First-principles data

| Compound | Case | Theory | Remark | Mean shift in Ga 2p core-electron binding energy (ΔCEBE) across 16 sites where the atom is gallium, measured from that element's average in the defect-free film [eV] | Ga 2p XPS binding-energy shift from the element's average in the defect-free film (lowest of 16 sites occupied by Ga) [eV] | Ga 2p chemical shift with respect to the average Ga 2p binding energy in the defect-free film, highest of 16 sites where that atom is gallium [eV] | 1σ spread of the Ga 2p core-level binding-energy shift over 16 sites where that atom is Ga [eV] | Mean shift in In 3d core-electron binding energy (ΔCEBE) across 32 sites where the atom is indium, measured from that element's average in the defect-free film [eV] | In 3d XPS binding-energy shift from the element's average in the defect-free film (lowest of 32 sites occupied by In) [eV] |
|---|---|---|---|---|---|---|---|---|---|
| a-InGaZnO4 at a low density of 4.75 g/cm³ | metal with a share of the trapped electrons at an O vacancy (charge 0) | HSE06 ΔSCF on r2SCAN geometries | not checked against measurements; a learned potential made the glass; some sites aren't minima in HSE06; some sites include a lasting rearrangement of the glass | -0.47 | -1.01 | -0.07 | 0.32 | -0.30 | -1.17 |